First-principles data

DFT-PBEsol gives WPtCu (space group I4mm) (remark: doubtful) a Drude plasma energy (along c) of 4.105 eV.

DFT-PBEsol predicts that AgPt (space group #129) (in the RuPt lattice) (remark: doubtful) has a Drude plasma energy (along c) of 4.780 eV.

DFT-r2SCAN predicts that Sr2RhAl (space group #160) (remark: doubtful) has a Drude plasma energy (along c) of 2.992 eV.

DFT-r2SCAN predicts that ScHfCu4 (space group #123) (remark: doubtful) has a Drude plasma energy (along c) of 2.008 eV and a resistivity times mean free path, ρλ (along c) of 73.75 10⁻¹⁶ Ω m².

DFT-r2SCAN predicts that La3Ge (space group I4/mmm) (on the lattice of La3Sn) (remark: doubtful) has a Drude plasma energy (along c) of 3.840 eV.

DFT-r2SCAN gives CaPd2Sb (space group #166) (remark: doubtful: two programs disagree under PBEsol) a Drude plasma energy (along c) of 2.773 eV and a resistivity times mean free path, ρλ (along c) of 31.72 10⁻¹⁶ Ω m².

DFT-r2SCAN gives Ca2PdAgP2 (space group #187) (remark: doubtful: two programs disagree under PBEsol) a Drude plasma energy (along c) of 0.182 eV and a resistivity times mean free path, ρλ (along c) of 13600 10⁻¹⁶ Ω m².

DFT-r2SCAN gives Zr2Ti3Al (space group #166) (remark: doubtful) a Drude plasma energy (along c) of 3.164 eV and a resistivity times mean free path, ρλ (along c) of 11.10 10⁻¹⁶ Ω m².

DFT-r2SCAN gives BaLaZn2Sn2 (space group #164) (remark: doubtful) a Drude plasma energy (along c) of 0.361 eV and a resistivity times mean free path, ρλ (along c) of 1114 10⁻¹⁶ Ω m².

DFT-PBEsol predicts that SrSc3Zn2 (space group #123) (remark: doubtful) has a Drude plasma energy (along c) of 2.129 eV.

DFT-r2SCAN gives MoCuNi2 (space group #139) (in the MoPtNi2 lattice) (remark: doubtful) a Drude plasma energy (along c) of 2.598 eV.

DFT-r2SCAN predicts that VAu3 (space group #139) (remark: not the ground state) has a Drude plasma energy (along c) of 4.335 eV, a resistivity times mean free path, ρλ (mean over directions) of 12.96 10⁻¹⁶ Ω m², a resistivity times mean free path, ρλ (in the basal plane) of 11.86 10⁻¹⁶ Ω m² and a resistivity times mean free path, ρλ (along c) of 15.91 10⁻¹⁶ Ω m².

DFT-PBEsol gives LuZr4 (space group #87) (in the ScZr4 lattice) (remark: doubtful) a Drude plasma energy (along c) of 5.002 eV and a resistivity times mean free path, ρλ (along c) of 7.880 10⁻¹⁶ Ω m².

r2SCAN+rVV10 predicts that IrNi (space group #123) (in the IrRh lattice) has a Drude plasma energy (along c) of 6.069 eV, a resistivity times mean free path, ρλ (mean over directions) of 5.383 10⁻¹⁶ Ω m², a resistivity times mean free path, ρλ (in the basal plane) of 4.960 10⁻¹⁶ Ω m² and a resistivity times mean free path, ρλ (along c) of 6.490 10⁻¹⁶ Ω m².

DFT-r2SCAN gives BaZnCu (space group P-6m2) (on the lattice of BaAuCu) (remark: doubtful) a Drude plasma energy (along c) of 4.248 eV.

DFT-PBEsol predicts that Mo2Zn (space group #164) (in the Mo2Al lattice) (remark: doubtful) has a Drude plasma energy (along c) of 4.540 eV.

DFT-PBEsol gives NbW2Ir3 (space group #123) (remark: doubtful) a Drude plasma energy (along c) of 5.797 eV and a resistivity times mean free path, ρλ (along c) of 12.25 10⁻¹⁶ Ω m².

DFT-PBEsol predicts that ScTiRh (space group #129) (in the ScTiCu lattice) (remark: doubtful: two programs disagree under PBEsol) has a Drude plasma energy (along c) of 2.936 eV and a resistivity times mean free path, ρλ (along c) of 10.89 10⁻¹⁶ Ω m².

DFT-r2SCAN gives LuAgSn (space group P63mc) (on the lattice of ScAgSn) (remark: doubtful) a Drude plasma energy (along c) of 1.574 eV.

DFT-PBEsol gives Ti3Rh2Pd (space group #123) a Drude plasma energy (along c) of 4.120 eV, a resistivity times mean free path, ρλ (mean over directions) of 7.510 10⁻¹⁶ Ω m², a resistivity times mean free path, ρλ (in the basal plane) of 7.014 10⁻¹⁶ Ω m², a resistivity times mean free path, ρλ (along c) of 8.746 10⁻¹⁶ Ω m², a Poisson's ratio (Hill average) of 0.384 and a longitudinal speed of sound in a polycrystal of 5.486 km/s.

DFT-r2SCAN gives MoCu2 (space group #191) (remark: doubtful) a Drude plasma energy (along c) of 7.150 eV.

DFT-PBEsol gives V2WRh (space group #123) (in the Ti2WRh lattice) (remark: doubtful) a Drude plasma energy (along c) of 3.534 eV and a resistivity times mean free path, ρλ (along c) of 12.09 10⁻¹⁶ Ω m².

DFT-r2SCAN predicts that HfTiNbPd (space group #99) (remark: doubtful) has a Drude plasma energy (along c) of 3.860 eV and a resistivity times mean free path, ρλ (along c) of 16.47 10⁻¹⁶ Ω m².

DFT-r2SCAN predicts that Cu3Ag (space group #139) (remark: doubtful) has a Drude plasma energy (along c) of 9.197 eV.